Calculated properties

PBEsol gives the ilmenite-type ZnTiO3(0001) surface (13.8 Å film) a VBM depth below vacuum of 6.46 eV.
LDA gives a sheet of ZrSSe (space group C2/m, #12) (2 layers) a VBM depth below vacuum of 6.06 eV.
HSE06@PBE gives a sheet of MoSeTe (space group P-3m1, #164) (1 layer) (remark: doubtful) a VBM depth below vacuum of 4.89 eV.
PBEsol predicts that the α-RbC2N3(010) surface (9.8 Å film) has a VBM depth below vacuum of 6.21 eV.
r2SCAN gives the zinc-blende InSb(110) surface (4.7 Å film) a VBM depth below vacuum of 5.02 eV. In the lab, the (110) surface of InSb (F-43m) shows an ionisation energy of 4.77 eV (single crystal, (110) face, 300 K, p-type, 5e14 cm-3, photoelectric emission).
LAK predicts that the In2Ga3P2As3(010) surface (space group Imm2, #44) (4.1 Å film) has a VBM depth below vacuum of 5.14 eV.
PBEsol gives the Sc2O3(11-20) surface (space group R3m, #160) (8.5 Å film) a VBM depth below vacuum of 5.24 eV.
PBE+D3(BJ) gives the InAlPAs(11-20) surface (space group P3m1, #156) (8.1 Å film) a VBM depth below vacuum of 5.31 eV.